[DFT-r2SCAN] Gd2IrO6 [P212121], at 600 K: frequency ω at which the normalized cumulative κ_L of 100 nm grains reaches 50% = 47 1/cm, frequency ω at which the normalized cumulative κ_L of 100 nm grains reaches 90% = 119 1/cm
[DFT-r2SCAN] cubic perovskite RbMgF3 [Pm-3m], at 300 K: frequency ω at which the normalized cumulative κ_L of 100 nm grains reaches 50% = 164 1/cm, frequency ω at which the normalized cumulative κ_L of 100 nm grains reaches 90% = 302 1/cm
[DFT-r2SCAN] IrSe2F [C2/m], at 300 K: frequency ω at which the normalized cumulative κ_L of 100 nm grains reaches 50% = 71 1/cm, frequency ω at which the normalized cumulative κ_L of 100 nm grains reaches 90% = 136 1/cm
[r2SCAN+rVV10] BaInP [Pnma], at 300 K: frequency ω at which the normalized cumulative κ_L of 100 nm grains reaches 50% = 47 1/cm, frequency ω at which the normalized cumulative κ_L of 100 nm grains reaches 90% = 107 1/cm